Computed values

Q: What does DFT (r2SCAN) give for ZrW3S6Te2 (Imm2)?
A: The density of states within about 0.4 eV of the Fermi energy is 0.372 states/eV per atom.